gaseous Rh(OMe)⁻, doublet, anion of: methoxorhodium / ωB97X-D3(BJ) (remark: a ground state's spin is unsure) / net atomic charge of rhodium in the Hirshfeld scheme: -0.45 e / net Hirshfeld charge on the methoxide ligand: -0.55 e / Hirshfeld atomic spin population of rhodium: 0.96 / Hirshfeld spin pop. on OMe: 0.04
gaseous Rh(PF3)⁺, triplet, cation of: (trifluorophosphine)rhodium / ωB97X-D3(BJ) / net atomic charge of rhodium in the Hirshfeld scheme: 0.68 e / Hirshfeld charge on the PF3 ligand: 0.32 e / Hirshfeld atomic spin population of rhodium: 1.91 / Hirshfeld spin population on the trifluorophosphine ligand: 0.09
gaseous Rh(PF3)4⁻, singlet, anion of: tetrakis(trifluorophosphine)rhodium / ωB97X-D3(BJ) / net atomic charge of rhodium in the Hirshfeld scheme: -0.13 e / Hirshfeld charge on each trifluorophosphine ligand: -0.22 e
gaseous Rh(EtCp)(C2H4)2⁻, doublet, anion of: (ethylcyclopentadienyl)bis(ethylene)rhodium / ωB97X-D3(BJ) (remark: the ion is at best metastable) / net atomic charge of rhodium in the Hirshfeld scheme: 0.33 e / Hirshfeld charge on the EtCp ligand: -0.60 e / Hirshfeld charge on each ethylene ligand: -0.36 e / Hirshfeld atomic spin population of rhodium: 0.66 / Hirshfeld spin population on the ethylcyclopentadienyl ligand: 0.19 / Hirshfeld spin population on each ethylene ligand: 0.08
gaseous RhCp2⁺, singlet, cation of: bis(cyclopentadienyl)rhodium / ωB97X-D3(BJ) / net atomic charge of rhodium in the Hirshfeld scheme: 0.46 e / q_Hirshfeld per Cp ligand: 0.27 e
gaseous Rh(NO)⁺, doublet, cation of: nitrosylrhodium / ωB97X-D3(BJ) / net atomic charge of rhodium in the Hirshfeld scheme: 0.70 e / Hirshfeld charge on the nitrosyl ligand: 0.30 e / Hirshfeld atomic spin population of rhodium: 1.09 / Hirshfeld spin population on the nitrosyl ligand: -0.09
gaseous Rh(PH3), name: (phosphine)rhodium / ωB97X-D3(BJ) / net atomic charge of rhodium in the Hirshfeld scheme: -0.02 e / Hirshfeld charge on PH3: 0.02 e / Hirshfeld atomic spin population of rhodium: 1.01 / Hirshfeld spin population summed over the atoms of the phosphine ligand: -0.01
gaseous Rh(Me-amd)⁺, doublet, cation of: (N,N'-dimethylacetamidinato)rhodium / ωB97X-D3(BJ) / net atomic charge of rhodium in the Hirshfeld scheme: 0.62 e / Hirshfeld charge on the N,N'-dimethylacetamidinato ligand: 0.38 e / Hirshfeld atomic spin population of rhodium: 0.80 / Hirshfeld spin population on the N,N'-dimethylacetamidinato ligand: 0.21
gaseous Rh(O2CH)3⁻, doublet, anion of: tris(formato)rhodium / ωB97X-D3(BJ) / net atomic charge of rhodium in the Hirshfeld scheme: 0.49 e / least positive Hirshfeld charge on one formato ligand: -0.52 e / most positive Hirshfeld charge on one formato ligand: -0.44 e / Hirshfeld atomic spin population of rhodium: 0.91 / lowest Hirshfeld spin population on one formato ligand: 0.01 / highest Hirshfeld spin population on one formato ligand: 0.04
gaseous RhI4⁺, triplet, rearranged, cation of: rhodium tetraiodide / ωB97X-D3(BJ) (remark: a ground state's spin is unsure) / net atomic charge of rhodium in the Hirshfeld scheme: 0.18 e / lowest I Hirshfeld atomic charge: 0.13 e / highest q_Hirshfeld among the I atoms: 0.28 e / Hirshfeld atomic spin population of rhodium: 1.14 / min. Hirshfeld spin on one I atom: 0.04 / most positive spin population of an individual iodine atom from Hirshfeld analysis: 0.38
gaseous RhH2Cl⁺, doublet, rearranged, cation of: chlorodihydridorhodium / ωB97X-D3(BJ) (remark: a ground state's spin is unsure) / net atomic charge of rhodium in the Hirshfeld scheme: 0.75 e / Hirshfeld charge q(H) per atom: 0.10 e / net atomic charge of chlorine in the Hirshfeld scheme: 0.06 e / Hirshfeld atomic spin population of rhodium: 0.80 / Hirshfeld ρ_s per H atom: 0.00 / Hirshfeld atomic spin population of chlorine: 0.19
gaseous RhCp(thf)⁻, quartet, in loosely held pieces, anion of: (cyclopentadienyl)(tetrahydrofuran)rhodium / ωB97X-D3(BJ) (remark: a ground state's spin is unsure) / net atomic charge of rhodium in the Hirshfeld scheme: -0.28 e / Hirshfeld atomic spin population of rhodium: 2.52